compound	symmetry	case	functional	result	experiment
hexagonal ZrRhIn	P-62m, hexagonal	-	r2SCAN meta-GGA	magnetic moment per atom 0.00 Bohr magnetons per atom	-
rhombohedral Sc8ZrN6	R-3, rhombohedral	-	linear response in r2SCAN	EPC constant λ 0.25	-
AgMn4O8	Cm	-	HSE06 hybrid DFT	computed min. direct gap 1.94 eV	-
rhombohedral MgAl2Te4	R-3m, rhombohedral	-	r2SCAN+rVV10	D_calc 4.51 g/cm3; decomposition energy ΔE_d (compound minus competing phases) 33 meV atom⁻¹; cohesive energy (E_coh) 3.42 eV per atom	-
monoclinic Sr2PaP3	C2/c, monoclinic	-	r2SCAN+rVV10	static ε_r 29.5	-
BaLa5In2	P4/mmm	spin-orbit: if heavy	anisotropic Eliashberg theory in r2SCAN	anisotropic Migdal–Eliashberg critical temperature T_c (r²SCAN, SOC-corrected where applicable) 11.1 K	-
hexagonal Zn2Mo3O8	P63mc, hexagonal	-	AMSET without the carriers' screening of phonons (r2SCAN's bands fitted to HSE06's, with spin-orbit coupling)	Fröhlich scattering fraction for electrons in the impurity-free crystal at 900 K 98 %; AMSET n-type PF_best/PF_worst at 900 K and the optimal doping for the best axis 7.5; peak n-type thermoelectric power factor S²σ at 900 K along the most favorable axis, from AMSET 1.8 μW/(cm K²); σ (AMSET, n_e = 10¹⁹ cm⁻³, T = 900 K) 0.00 S/cm; μ_e (n = 10¹⁹ cm⁻³, 900 K, AMSET) 0.0 cm2/V·s	-
hexagonal HfSe	P-6m2, hexagonal	-	r2SCAN meta-GGA	elastic shear modulus 83 GPa; E 206 GPa	-
monoclinic Mn2HTe	P21, monoclinic	-	r2SCAN meta-GGA	B_0 19 GPa	-
orthorhombic GaAl2N3	Pnnm, orthorhombic	-	HSEsol	average volume per atom 10.7 A^3/atom	-
Co3RhSn3Ge3Te6	R3	-	perturbation theory (r2SCAN)	electronic relative permittivity ε_el provided to AMSET 21.9	-
HBO2	Pna21	-	r2SCAN meta-GGA	D_calc 2.65 g/cm3; decomposition energy ΔE_d (compound minus competing phases) 62 meV atom⁻¹; cohesive energy (E_coh) 5.50 eV per atom	HBO2 (cubic, P-43n): density = 2.486 g/cm³ (298 K)
orthorhombic ScAlN2	Pmc21, orthorhombic	-	r2SCAN meta-GGA	elastic shear modulus 57 GPa; E 152 GPa	-
tetragonal CdInGaSnP4	I-4, tetragonal	-	HSE06+D3	average volume per atom 23.2 A^3/atom	-
SrGeSi4	P-3m1	-	r2SCAN meta-GGA	elastic shear modulus 51 GPa; E 124 GPa	-
hexagonal TaNiGa	P63/mmc, hexagonal	-	r2SCAN meta-GGA	magnetic moment per atom 0.00 Bohr magnetons per atom	-